Calculated properties

When HfReS2Te2 in P3m1 (on the lattice of MoReS2Te2) is calculated with PBE+D3(BJ), the average nearest-neighbor distance ⟨dNN⟩ is 2.560 angstrom and the mean Hf-site bond distance (CN = 6) is 2.702 angstrom.
We ran PET-OMat-S (machine-learned potential) on Hf2GdGe2 in I4/mmm and found that its lowest optical phonon frequency at Γ (imaginary shown as negative) is 86.82 cm^-1.
When Pd6FeMn in P4/mmm is calculated with PBE, the net spin moment is 1.11 μB/atom.
We ran PBE on ordered CsSnCl1.5I1.5 in Pmmm and found that its directionally averaged hole effective mass (harmonic mean) is 0.059 m_0.
When NbMoSe3Te in P3m1 is calculated with LDA, the density of states within about 0.2 eV of the Fermi energy is 0.610 states/eV per atom.
When TaTiSi4 in F222 (biaxial ε∥ = +2%, (010) plane) is calculated with LDA, the cell volume per atom is 14.3 Å³/atom.
We ran rev-vdW-DF2 on ordered W0.25Mo0.75Te2 in Pmm2 (biaxial ε∥ = +0.8%, (010) plane) and found that its lattice constant a is 3.563 angstrom, its b-axis length is 14.02 angstrom, its c lattice constant is 6.173 angstrom, its density ρ is 8.040 g/cm³, its average nearest-neighbor distance ⟨dNN⟩ is 2.737 angstrom and its distance from molybdenum to the closest atom in its first coordination shell is 2.737 angstrom.
When ordered Ge1.5Si1.5N4 in Cc is calculated with PBE, the cell volume per atom is 11.7 Å³/atom.
We ran PET-OMat-S (machine-learned potential) on In4Ga2PAs5 in C2 and found that its ΔEf is -0.25 eV per atom.
When Nb4CN2 in I4/mmm (biaxial ε∥ = +1.5%, (001) plane) is calculated with r2SCAN, the density of states within about 0.2 eV of the Fermi energy is 0.449 states/eV per atom, the E_strained − E_unstrained is 10.24 meV atom⁻¹ and the mean in-plane stress σ∥ (positive = tensile) is 8.710 GPa.
When ordered W0.5Mo0.5 in P4/mmm is calculated with r2SCAN, the density of states within about 0.2 eV of the Fermi energy is 0.488 states/eV per atom.
When CuAgO4 in Amm2 (P = 5 GPa) is calculated with PBEsol, the cell volume per atom is 9.8 Å³/atom.
We ran optB88-vdW on VNb3O8 in Cmmm (remark: not the ground state; doubtful: it includes the strain energy of another functional's geometry) and found that its ΔEf is -2.86 eV per atom.
When WNbO4 in Pmn2_1 (biaxial ε∥ = +2.4%, (001) plane) is calculated with PBEsol, the density of states within about 0.4 eV of the Fermi energy is 0.457 states/eV per atom.
We ran SevenNet-l3i5 (machine-learned potential) on CoRu in Cmmm (remark: doubtful: it relaxed to a cell whose proportions differ from the given one's by over 8%) and found that its ΔEf is 0.22 eV per atom.
When Ge2HfZrO6 in P4/mmm is calculated with AM05, the calculated Eg (direct) is 1.478 eV.
We ran rev-vdW-DF2 on Ga4As in P-43m and found that its lowest optical phonon frequency at Γ (imaginary shown as negative) is -53.42 cm^-1.
When TiSn3O8 in Immm (-3% uniaxial strain along [100]) is calculated with PBE, the lowest optical phonon frequency at Γ (imaginary shown as negative) is 98.82 cm^-1.
We ran PET-OMAD-S+D3(BJ) (machine-learned potential) on CdGeBr6 in R3 and found that its cell volume per atom is 27.0 Å³/atom.
When ordered Sn0.5Si0.5Se2 in P2 is calculated with PBE, the density ρ is 4.255 g/cm³, the average nearest-neighbor distance ⟨dNN⟩ is 2.389 angstrom, the lattice constant a is 7.453 angstrom, the b-axis length is 6.198 angstrom, the c lattice constant is 11.73 angstrom and the β angle of the conventional unit cell is 90.74 °.
We ran PBEsol on V3Ti3GeSi2 in P-62m and found that its density of states within about 0.2 eV of the Fermi energy is 1.024 states/eV per atom, its spin polarization ratio near the Fermi energy is 40.40 % and its maximum spin magnetic moment on a single atom is 0.484 Bohr magnetons.
We ran PBE on HgFeAl4S8 in F-43m (remark: doubtful: it includes the strain energy of another functional's geometry) and found that its ΔEf is -0.99 eV per atom.
We ran SevenNet-0 (machine-learned potential) on AlCu2Ag in F-43m and found that its lowest optical phonon frequency at Γ (imaginary shown as negative) is 117.5 cm^-1.
When V2Mn3In3O14 in P31m is calculated with PBE+U, the maximum spin magnetic moment on a single atom is 4.100 Bohr magnetons.